At the BEEF-vdW level, the neutral Ge vacancy (V_Ge) (site 1 of 3) in PdRh₃Sr₂Ge₄ in #115 (30-atom simulation cell, with respect to the elemental phases) (remark: doubtful: it includes the strain energy of another functional's geometry) shows a formation energy E_f of 1.11 eV.

According to HSE06, the neutral Nb vacancy (V_Nb) in SnNbTa in #107 (27-atom simulation cell, with respect to the elemental phases) (remark: doubtful: it includes the strain energy of another functional's geometry) has a formation energy E_f of 2.75 eV.